First-principles data

Within r²SCAN+U, NaVO(AsO4) in P2_1/c, No. 14 is found to have a D_calc of 4.03 g/cm^3 and a decomposition energy (negative if stable) of -58 meV/atom.
Within AFQMC on cohesion (with the RPA's size correction), BaPbZr2O6 in R3, No. 146 is found to have an E_coh (AFQMC) of 6.59 eV/atom and a correlation fraction of the cohesive energy (E_coh^corr/E_coh) of 36 %.
NiPd3Cu2 in P-3m1, No. 164 (double counting: fixed, bands: pbesol, kelvin: 600) was studied in PBEsol+DMFT at 600 K with a fixed double counting, where its magnetic-ion share of the DMFT DOS at the gap edge where that share is smaller (0 if gapless or if a wide band sets the gap) equals 0.00 %.
GdV in Cmcm was studied in r2SCAN meta-GGA, where its ΔHf equals 0.06 eV/atom.